First-principles data

Formula & Symmetry & Theory & Magnetization M [Bohr magnetons per atom] \\
\hline
HfVW & Imma, #74 & r2SCAN & 0.0 \\
TiPt8 & I4/mmm & r2SCAN+rVV10 & 0.0 \\
Ti$_{2}$Co$_{7}$ & Fmmm, #69 & r2SCAN & 1.0 \\
Hf6NiBi2 & P-62m & r2SCAN & 0.0 \\